Simulation summary

Crystal  Space group  Case  Method  Remark  Defect formation energy [eV]
Hf5Ti5Ge6  Amm2  neutral Hf vacancy (next to 5 Ge, 5 Hf and 5 Ti), 32-atom cell, from the pure elements  SG4  doubtful: it includes the strain energy of another functional's geometry  3.6